Calculated properties

Pb2ZrTiO6 (space group P4mm); DFT (r2SCAN); static dielectric constant used in the polaron calculation 114.3; mean longitudinal optical phonon energy ħω_LO 54 meV